DFT results

Calculations on a neutral Nb vacancy (site 3 of 3) in Nb3MoS7Se [R3m] (36-atom cell, from the pure elements) with rVV10 yield a ΔE_f of 5.32 eV. Calculations on the (110) surface of Cu3AsSe4 [#31] (10.1 Å thick film) with GAM yield a work function φ of 5.29 eV. With r2SCAN, we obtain for a neutral Y antisite on the Al site (Y_Al) in AlPd2Y [#194] (32-atom simulation cell, with respect to the elemental phases) a ΔE_f of 0.95 eV. Calculations on the (11-20) surface of RbNdS2 [R-3m] (4.1 Å film) with r2SCAN yield an electron affinity (EA) of 3.50 eV. Calculations on a neutral Ru-site vacancy (V_Ru) (next to 2 Co, 2 Nb, 4 Ru and 6 Ti) in CoRu3NbTi3 [#38] (32 atoms per supercell) with SOGGA yield a D(E) averaged from about 0.4 eV below to about 0.4 eV above E_F of 0.701 states/eV per atom, a spin polarisation near the Fermi level of 13.70 %, a total magnetic moment per cell of 3.897 Bohr magnetons and a maximum local spin moment of 1.033 Bohr magnetons. Calculations on the (110) surface of Zn2RuHf3 [#123] (4.6 Å thick film) with N12 yield a D(E) averaged from about 0.2 eV below to about 0.2 eV above E_F of 1.492 states/eV per atom. Calculations on Sc8Ge3BiTe4 [#166] with PBEsol yield a D(E) averaged from about 0.4 eV below to about 0.4 eV above E_F of 0.280 states/eV per atom. With r2SCAN, we obtain for the (10-11) surface of Ti2Cr2C3 [R-3m] (5.1 Å film) (remark: doubtful) a work function φ of 4.44 eV. Calculations on WSi3O8 [#71] with PET-OMAD-S (machine-learned potential) yield a Debye characteristic temperature from elastic data of 813.0 K. With rev-vdW-DF2, we obtain for rock-salt BaO [#225] a hole effective mass m_h* harmonically averaged over directions of 1.011 m_0. Calculations on the (10-10) surface of Fe [#191] (7.8 Å thick film) with SCAN+rVV10 (remark: doubtful) yield a spin polarisation near the Fermi level of -53.25 %. With HSE06, we obtain for V substituting for In in InGaZnO4 [R3m] (1 in 4) (remark: doubtful) a calculated largest energy gap near the Fermi level of 1.895 eV. In the lab, undoped InGaZnO4 (R-3m) shows a band gap of 3.5 eV (single crystal). With HSE06, we obtain for Co5Zr4Sc [#123] a magnetic moment per atom of 0.41 μB/atom. With HSE06, we obtain for the (100) surface of TiNb3C2N2 [I4/mmm] (4.4 Å film) a D(E) averaged from about 0.2 eV below to about 0.2 eV above E_F of 0.277 states/eV per atom. Calculations on the (110) surface of AgAuTa [#129] (6.0 Å thick film) with HSE06 yield a work function φ of 4.47 eV. Calculations on a (001)-oriented slab of AuPd2Hf2 (thickness ≈ 10 Å, indices referred to the ordered cell) with HSE06 yield a calculated bandgap of 0.00 eV. With BEEF-vdW, we obtain for the (110) surface of Si2CGe [#42] (13.0 Å thick film) (remark: doubtful: it includes the strain energy of another functional's geometry) a surface energy γ of 1.12 J/m². With BEEF-vdW, we obtain for a (001)-oriented slab of Co2Mn3 (approximately 9 Å in thickness, {11-21}-oriented in the parent hexagonal frame, iron in place of the outermost cobalt) (remark: doubtful) a work function φ of 4.48 eV. With PBEsol, we obtain for the (110) surface of Rh5Pd [P4/mmm] (3.8 Å film) a calculated bandgap of 0.00 eV. With r2SCAN, we obtain for a neutral Sr antisite on the Ca site (Sr_Ca) (site 3 of 3) in ordered Sr0.25Ca0.75Ag [#25] (32 atoms per supercell) a D(E) averaged from about 0.4 eV below to about 0.4 eV above E_F of 0.534 states/eV per atom. Calculations on the (001) surface of PuB12 [#225] (11.1 Å thick film) with PBEsol+SOC yield a work function φ of 5.17 eV. Calculations on a 2D sheet of MoWS3Te [#6] (2 layers thick) with TASK yield an electron affinity (EA) of 4.36 eV. Calculations on CoCu3In6 [P3m1] with PBEsol yield a compression modulus of 91 GPa. With PET-MAD-S 1.6 (machine-learned potential), we obtain for La5PSb4 [I4/mmm] a lowest q = 0 optical phonon frequency ν_opt (minus sign if imaginary) of 37.44 1/cm. Calculations on the (110) surface of ScTe [#129] (8.4 Å thick film) with PBEsol yield a work function φ of 3.30 eV. Calculations on a neutral Zr-site vacancy (V_Zr) (13-fold site) in PtZr2Mg [#99] (32 atoms per supercell) with vdW-DF3-opt2 yield a D(E) averaged from about 0.4 eV below to about 0.4 eV above E_F of 0.661 states/eV per atom. With LDA, we obtain for Al10Ga2SiAs5Sb6 [#8] (dopants far apart) (remark: doubtful: it includes the strain energy of another functional's geometry) a pair interaction energy E_int (negative values indicate attraction) of 0.142 eV. With r2SCAN, we obtain for the (110) surface of FeCr4Nb5 [#123] (8.6 Å thick film) a surface energy γ of 2.35 J/m². Calculations on the (100) surface of Mn5Co [Cmmm] (3.5 Å film) with HSE03 yield a magnetic moment per atom of 3.74 μB/atom. Calculations on the (010) surface of Sc2AgGa2 [C2/m] (4.2 Å film) with PBEsol yield a surface energy γ of 1.49 J/m². Calculations on Sn substituting for Si (Sn_Si) in Ta3Si2 [#127] (1 of 12 replaced) with HSE06 yield a D(E) averaged from about 0.4 eV below to about 0.4 eV above E_F of 0.409 states/eV per atom. With LDA, we obtain for H substituting for O (H_O) in tistarite (Ti2O3) (H doping level: 16.7%) (remark: doubtful: the average over energy may be far from the value at the Fermi level itself, and can even change the other way) a D(E) averaged from about 0.4 eV below to about 0.4 eV above E_F of 0.505 states/eV per atom.